Simulation summary

## Li2ZnOSe [No. 123]
MACE-MPA-0 (machine-learned potential) results
C44: 50.20 GPa

## HfN [No. 225], at the lattice parameters of TiN
PBE results
C44: 147.3 GPa
VRH Poisson's ratio: 0.301
longitudinal wave velocity of the polycrystalline aggregate: 7.320 km/s
shear sound speed (polycrystalline): 3.902 km/s
Debye temperature from elastic constants: 610.4 K
expt.: unstrained HfN (B1, Fm-3m): Debye temperature 421 K (calorimetric, computed per mole of metal atoms, not per mole of all atoms, low-temperature specific heat); unstrained HfN (cubic, Fm-3m): Poisson's ratio 0.25

## TiN, at the lattice parameters of TiC
PBEsol results
C44: 159.3 GPa
VRH Poisson's ratio: 0.204
longitudinal wave velocity of the polycrystalline aggregate: 9.361 km/s
shear sound speed (polycrystalline): 5.706 km/s
Debye temperature from elastic constants: 874.2 K
expt.: unstrained TiN (B1, Fm-3m): Debye temperature 636 K (calorimetric, computed per mole of metal atoms, not per mole of all atoms, low-temperature specific heat); unstrained TiN (Fm-3m): Poisson's ratio 0.25, longitudinal speed of sound 9.4 km/s (Brillouin scattering), transverse speed of sound 5.72 km/s (Brillouin scattering); unstrained TiN (cubic, Fm-3m): C44 163 GPa

## Sn3C2Ge [No. 119]
PET-MAD-S 1.6 (machine-learned potential) results
C44: 53.55 GPa

## SiSn [No. 166]
PET-OMAD-S (machine-learned potential) results
C44: 24.00 GPa
VRH Poisson's ratio: 0.296
Vickers hardness HV from an empirical formula: 4.080 GPa
longitudinal wave velocity of the polycrystalline aggregate: 4.535 km/s
shear sound speed (polycrystalline): 2.440 km/s
Debye temperature from elastic constants: 270.8 K

## NaCl-type LuS
r2SCAN results
C44: 25.77 GPa
VRH Poisson's ratio: 0.301
longitudinal wave velocity of the polycrystalline aggregate: 4.512 km/s
shear sound speed (polycrystalline): 2.409 km/s
Debye temperature from elastic constants: 299.0 K

## TaNb2VO10 [No. 81]
MACE-MPA-0 (machine-learned potential) results
remark: doubtful
C44: 27.75 GPa
VRH Poisson's ratio: 0.282
longitudinal wave velocity of the polycrystalline aggregate: 5.088 km/s
shear sound speed (polycrystalline): 2.804 km/s
Debye temperature from elastic constants: 380.1 K

## IrCo2NiGe2 [P-4m2]
SevenNet-l3i5 (machine-learned potential) results
C44: 10.54 GPa
VRH Poisson's ratio: 0.421